| Crystal | Case | Functional | Remark | Result |
|---|---|---|---|---|
| aqueous cleavage of the Si-O bond of SiH-O at a corner of the cage Si4O6, whose other corners bear H (a cluster model of hydrogen silsesquioxane) by HF with H3O⁺ | 3 more waters included explicitly, 1 mol dm⁻³ etchant with its components already associated, proceeds associatively | ωB97M-V/SMD//B3LYP-D4 | this method missed its lab check; in ωB97M-V/SMD it lies below a neighboring minimum, so is no barrier from that side | Gibbs free energy of TS2 (Si–O bond cleavage with 2 H transfers) relative to the separated reactants at 25 °C 33.6 kJ mol⁻¹ |
| H₃O⁺-mediated Si–C bond hydrolysis in Si(OH)₃–CH₃ (low-k SiCOH cluster model) in aqueous solution | 1 M etchant, +3 explicit H2O, dissociative route | ωB97M-V/C-PCM//B3LYP-D4 | this method missed its lab check; no saddle was found, so a constrained structure stands in for it; probably too high, as the hydronium must stay beside the bond | Gibbs free energy change ΔG on going from the separated reactants to the second TS (Si–O bond formation) at 25 °C 131.5 kJ mol⁻¹ |
| the aqueous cleavage of the Si-O bond of Si(OSiH3)(OH)2-OSiH3 (a cluster model of SiO2) by water (helped by H3PO4) | 3 further explicit waters, etchant at 1 mol/L, associative path | ωB97M-V/C-PCM//B3LYP-D4 | this method missed its lab check; in ωB97M-V/SMD it lies below a neighboring minimum, so is no barrier from that side | free energy at 25 °C of the second activated complex (2 hydrogen transfers) relative to the sum of the individual reactant free energies 90.9 kJ mol⁻¹; ΔG(TS3, Si–O cleavage + H transfer) vs. separated reactants at 25 °C 84.9 kJ mol⁻¹ |
| Si(NH₂)₃-NH₂ + N(CH₃)₄⁺/OH⁻ reaction in water (Si–N cleavage, silicon nitride cluster model) | 3 more waters included explicitly, 1 mol dm⁻³ etchant with its components already associated, proceeds associatively | ωB97M-V/SMD//B3LYP-D4 | this method missed its lab check; in ωB97M-V/SMD it lies below a neighboring minimum, so is no barrier from that side | Gibbs free energy change from the isolated reactants to the second transition state (hydrogen transfer) at 25 °C 40.9 kJ mol⁻¹ |
| aqueous scission of the germanium–oxygen bond in GeCl₂(OH)-OGeH₃ (a molecular model for GeO₂) by HF in the presence of H₃O⁺ | 3 more waters included explicitly, 1 mol dm⁻³ etchant with its components already associated, proceeds associatively | PBE0-D3(BJ)/SMD//B3LYP-D4 | this method missed its lab check; in ωB97M-V/SMD it lies below a neighboring minimum, so is no barrier from that side | Gibbs free energy change from the isolated reactants to the second transition state (hydrogen transfer) at 25 °C 29.7 kJ mol⁻¹ |
| the aqueous cleavage of the Si-O bond of Si(OH)2-O in the ring Si(OH)2O(SiH2O)4 (a cluster model of SiO2) by water (helped by H3PO4) | 3 further explicit waters, etchant at 1 mol/L, associative path | r2SCAN-D4/SMD//B3LYP-D4 | this method missed its lab check; in ωB97M-V/SMD it lies below a neighboring minimum, so is no barrier from that side | Gibbs free energy change from the isolated reactants to the second transition state (hydrogen transfer) at 25 °C 74.7 kJ mol⁻¹ |
| scission of the Si-N bond of Si(NHSiH₃)₂F-NHSiH₃ (a Si3N4 model cluster) by OH⁻ in aqueous solution | associative pathway, 3 additional explicit waters, etchant concentration 1 mol/L | PBE0-D3(BJ)/SMD//B3LYP-D4 | this method missed its lab check; in ωB97M-V/SMD it lies below a neighboring minimum, so is no barrier from that side | Gibbs free energy change from the isolated reactants to the second transition state (hydrogen transfer) at 25 °C 21.3 kJ mol⁻¹ |
| attack of HF₂⁻ in water that breaks the Si-Si bond (SiH₂-SiH₂) of cyclic SiH₂(SiH₂)₄ (an a-Si cluster model) | associative pathway, 3 additional explicit waters, etchant concentration 1 mol/L | r2SCAN-D4/SMD//B3LYP-D4 | this method missed its lab check; no saddle was found, so a constrained structure stands in for it; in ωB97M-V/SMD it lies below a neighboring minimum, so is no barrier from that side | Gibbs free energy of TS2 (Si–Si bond cleavage) relative to the separated reactants at 25 °C 81.5 kJ mol⁻¹ |
| breaking of the silicon-silicon bond in SiH(OH)₂-SiH₃ (a molecular model of silicon) by liquid water | pure water, 3 explicit water molecules added, direct reaction, no adduct formed | ωB97M-V/SMD//B3LYP-D4 | this method missed its lab check; in ωB97M-V/SMD it lies below a neighboring minimum, so is no barrier from that side | free energy at 25 °C of the second activated complex (2 hydrogen transfers) relative to the sum of the individual reactant free energies 64.5 kJ mol⁻¹ |
| the aqueous cleavage of the Si-N bond of SiF-NH at a corner of the cage Si4(NH)6, whose other corners bear H (a cluster model of silicon nitride) by water (helped by H3PO4) | 3 further explicit waters, etchant at 1 mol/L, associative path | r2SCAN-D4/SMD//B3LYP-D4 | this method missed its lab check; in ωB97M-V/SMD it lies below a neighboring minimum, so is no barrier from that side | Gibbs free energy change from the isolated reactants to the second transition state (hydrogen transfer) at 25 °C -11.8 kJ mol⁻¹; Gibbs free energy change at 25 °C from the isolated reactants to the third transition state (transfer of hydrogen) -37.4 kJ mol⁻¹ |
| aqueous-phase hydrolysis of the Ga-P linkage by H₃O⁺ in the Ga(OH)₂(H₂O)-PH₂ cluster representing GaP | hydrolysis reaction, 2 additional explicit waters, etchant concentration 1 mol/L | PBE0-D3(BJ)/SMD//B3LYP-D4 | this method missed its lab check; in ωB97M-V/SMD it lies below a neighboring minimum, so is no barrier from that side; the vibrations don't confirm a saddle; includes the metal's uptake of water; the metal may hold too few waters | ΔG of TS2 vs. separated reactants (Ga–P cleavage, 25 °C) -5.3 kJ mol⁻¹ |
| aqueous cleavage of the Si-Br bond of Si(SiH3)3-Br (a cluster model of silicon after a halogen's etch) by water (helped by F⁻) | associative pathway, 3 additional explicit waters, etchant concentration 1 mol/L | LC-ωPBE-D3(BJ)/SMD//B3LYP-D4 | this method missed its lab check; in ωB97M-V/SMD it lies below a neighboring minimum, so is no barrier from that side | Gibbs free energy of TS2 (Si–Br bond cleavage with 2 H transfers) relative to the separated reactants at 25 °C 8.1 kJ mol⁻¹ |
| cleavage of the Si–O bond in Si(OH)₃-OH by aqueous NH₃ | associative pathway, 3 additional explicit waters, etchant concentration 1 mol/L | r2SCAN-D4/SMD//B3LYP-D4 | this method missed its lab check; in ωB97M-V/SMD it lies below a neighboring minimum, so is no barrier from that side | free energy at 25 °C of the second activated complex (2 hydrogen transfers) relative to the sum of the individual reactant free energies 84.4 kJ mol⁻¹; ΔG(TS3, Si–O cleavage + H transfer) vs. separated reactants at 25 °C 92.7 kJ mol⁻¹ |
| aqueous cleavage of the Si-As bond of SiH2(OH)-AsH2 (a cluster model of arsenic-doped silicon) by water | pure water, 3 explicit water molecules added, direct reaction, no adduct formed | ωB97M-V/C-PCM//B3LYP-D4 | this method missed its lab check; in ωB97M-V/SMD it lies below a neighboring minimum, so is no barrier from that side | Gibbs free energy change from the isolated reactants to the second transition state (hydrogen transfer) at 25 °C 44.7 kJ mol⁻¹ |
| the aqueous cleavage of the Si-N bond of Si(NH2)2(OH)-NHSiH3 (a cluster model of silicon nitride) by H2O2 (keeping its O-O bond) | 3 further explicit waters, etchant at 1 mol/L, associative path | ωB97M-V/SMD//B3LYP-D4 | this method missed its lab check; in ωB97M-V/SMD it lies below a neighboring minimum, so is no barrier from that side | Gibbs free energy change from the isolated reactants to the second transition state (hydrogen transfer) at 25 °C 25.3 kJ mol⁻¹ |
| rupture of the Si–N bond of Si(OH)₃-NH₂ (a model cluster for silicon nitride) by a water molecule with the aid of ethane-1,2-diamine in aqueous solution | associative pathway, 3 additional explicit waters, etchant concentration 1 mol/L | r2SCAN-D4/SMD//B3LYP-D4 | this method missed its lab check; in ωB97M-V/SMD it lies below a neighboring minimum, so is no barrier from that side | Gibbs free energy change from the isolated reactants to the second transition state (hydrogen transfer) at 25 °C -11.6 kJ mol⁻¹ |
| wet-etch step in which aqueous F⁻ breaks the Si-Ge bond of the SiGe cluster model SiH(GeH₃)₂-GeH₃ | associative pathway, 3 additional explicit waters, etchant concentration 1 mol/L | ωB97M-V/C-PCM//B3LYP-D4 | this method missed its lab check; no saddle was found, so a constrained structure stands in for it | ΔG of TS2 vs. separated reactants (Si–Ge cleavage, 25 °C) 73.3 kJ mol⁻¹ |
| the aqueous cleavage of the Si-O bond of SiF3-OSi(OH)3 (a cluster model of SiO2) by HO2⁻ (keeping its O-O bond) | 3 further explicit waters, etchant at 1 mol/L, associative path | LC-ωPBE-D3(BJ)/SMD//B3LYP-D4 | this method missed its lab check; in ωB97M-V/SMD it lies below a neighboring minimum, so is no barrier from that side | Gibbs free energy change from the isolated reactants to the second transition state (hydrogen transfer) at 25 °C -22.3 kJ mol⁻¹ |
| Si-Si cleavage by F⁻(aq) in SiGe modeled as the SiH₂(OH)-Si(GeH₃)₃ cluster | associative pathway, 3 additional explicit waters, etchant concentration 1 mol/L | LC-ωPBE-D3(BJ)/SMD//B3LYP-D4 | this method missed its lab check; in ωB97M-V/SMD it lies below a neighboring minimum, so is no barrier from that side | Gibbs free energy of TS2 (Si–Si bond cleavage) relative to the separated reactants at 25 °C 59.1 kJ mol⁻¹ |
| Si–N bond cleavage in the silicon nitride cluster model Si(NHSiH₃)₂(OH)-NHSiH₃ by HF with HCl in aqueous solution | 3 more waters included explicitly, 1 mol dm⁻³ etchant with its components already associated, proceeds associatively | ωB97M-V/C-PCM//B3LYP-D4 | this method missed its lab check; in ωB97M-V/SMD it lies below a neighboring minimum, so is no barrier from that side | Gibbs free energy change from the isolated reactants to the second transition state (hydrogen transfer) at 25 °C -18.3 kJ mol⁻¹ |
| Ge–Ge bond scission by HF₂⁻ in water for the germanium model cluster Ge(GeH₃)F₂–GeH₃ | associative pathway, 3 additional explicit waters, etchant concentration 1 mol/L | PBE0-D3(BJ)/SMD//B3LYP-D4 | this method missed its lab check; the vibrations don't confirm a saddle | Gibbs energy of the second transition state relative to the separated reactants (Ge-F forms, Ge-Ge breaks and H transfer, 25 °C) 138.9 kJ/mol |
| aqueous cleavage of the Si-O bond of SiH2(OSiH3)-OSiH3 (a cluster model of hydrogen silsesquioxane) by water (helped by H3PO4) | associative pathway, 3 additional explicit waters, etchant concentration 1 mol/L | LC-ωPBE-D3(BJ)/SMD//B3LYP-D4 | this method missed its lab check; in ωB97M-V/SMD it lies below a neighboring minimum, so is no barrier from that side | Gibbs free energy ΔG at 25 °C of the second transition state, in which the Si–O bond breaks and H is transferred, referenced to infinitely separated reactants 68.9 kJ mol⁻¹ |
| aqueous cleavage of the Al-O bond of Al(OH)2(H2O)-OAl(OH)2(H2O) (a cluster model of Al2O3) by oxalic acid | microsolvated by 3 extra waters, 1 mol/L etchant, metal binds the entering ligand first | PBE0-D3(BJ)/SMD//B3LYP-D4 | this method missed its lab check; no saddle was found, so a constrained structure stands in for it; includes the metal's uptake of water; the metal may hold too few waters; forms with a further bridge, which can be much lower, were left out | Gibbs free energy change ΔG on going from the separated reactants to the second TS (Al–O bond formation) at 25 °C -22.6 kJ mol⁻¹ |
| hydrolytic scission by liquid water of the phosphorus–oxygen bond in PO(OH)₂-OSi(OH)₃ (a cluster representing phosphorus-doped silica glass) | pure water, 3 explicit water molecules added, via the associative pathway | ωB97M-V/SMD//B3LYP-D4 | this method missed its lab check; in ωB97M-V/SMD it lies below a neighboring minimum, so is no barrier from that side | Gibbs free energy change from the isolated reactants to the second transition state (hydrogen transfer) at 25 °C 93.9 kJ mol⁻¹ |